Calculated properties

In the lab, Zr0.5Ti0.5O2 (Pbcn) shows a refractive index of 2.2 (film, at 500 nm). ordered Zr₀.₅Ti₀.₅O₂ (space group P4̄2₁m) was studied in DFT (PBE), where its direction-averaged optical dielectric constant equals 6.320, its mean long-wavelength refractive index equals 2.514 and its optical birefringence (extraordinary minus ordinary) equals 0.160.
Within DFT (r2SCAN), layered α-lithium aluminium oxide (+2.4% (0001) biaxial strain, out-of-plane dimension fixed) is found to have a direction-averaged optical dielectric constant of 2.949.